formula  space group  system  method  result
Tl2SnSe5 (thallium tin selenide)  I4/mcm, No. 140  -  r2SCAN+rVV10  B0 32 GPa
BaCaBiSbO6  P222, No. 16  -  r²SCAN  mass density 6.75 g/cm³; formation energy with respect to competing phases 66 meV per atom; cohesive energy Ec 4.80 eV atom⁻¹
ScInS2 (scandium indium sulfide)  P63/mmc, No. 194  -  r2SCANh  volume 23 Å3/atom
RbBiSe2 (rubidium bismuth selenide)  R-3m, No. 166  -  r2SCAN+rVV10  volume 32 Å3/atom
SrCa2Rh6P6 (strontium calcium rhodium phosphide)  Immm, No. 71  -  r²SCAN  shear modulus 48 GPa; tensile modulus 125 GPa
Mn3Al2Ge (manganese aluminum germanide)  Pmmm, No. 47  -  r²SCAN  calculated band gap 0.0 eV
Ca(N3)2  Fddd  (113) surface  r²SCAN  E_surf 0.3 J m-2
TiTa2C3 (titanium tantalum carbide)  Immm, No. 71  -  r²SCAN  volume 11 Å3/atom